DFT results

We ran ωB97X-D3(BJ) on the transition state of the gas-phase protolysis TaH3Cp2 + CH3SH → TaH2(CH3S)Cp2 + H2 (singlet path) and found that its Ta-H distance (breaking bond) is 1.94 Å, its MBO of the breaking Ta–H bond is 0.43, its H-S distance (breaking bond) is 1.73 Å, its MBO of the breaking H–S bond is 0.30, its Ta···S separation in the nascent bond is 2.82 Å and its MBO of the forming Ta–S bond is 0.62. When the exchange reaction TaH3(CH3O)2(g) + SiH4(g) → TaH4(CH3O)(g) + SiH3OCH3(g) is calculated with ωB97X-D3(BJ), the length of the newly formed Ta–H bond in the first product is 1.75 Å, the MBO of the newly formed Ta–H bond in product 1 is 0.97, the q_Ta (Hirshfeld, product 1) is 0.60 e, the Si-O distance (new bond, second product) is 1.65 Å, the Mayer bond order of the new Si-O bond in the second product is 1.13 and the Hirshfeld atomic charge of Si in the second reaction product is 0.38 e. When the transition state of the gas-phase protolysis TaH3Cp2 + N2H4 → TaH2(NH2NH)Cp2 + H2 (singlet path) is calculated with ωB97X-D3(BJ), the Ta-H distance (breaking bond) is 2.33 Å, the MBO of the breaking Ta–H bond is 0.80, the H-N distance (breaking bond) is 1.05 Å, the MBO of the breaking H–N bond is 0.82, the Ta···N separation in the nascent bond is 2.28 Å and the MBO of the forming Ta–N bond is 0.52. When the gas-phase abstraction TaH3Cp2 + NH2 → TaH2Cp2 + NH3 is calculated with ωB97X-D3(BJ), the r(Ta–H) of the reacting bond in the first reactant is 1.77 Å, the Ta–H Mayer bond order in the first reactant (reacting bond) is 0.92 and the first reactant's Hirshfeld charge on tantalum is 0.25 e.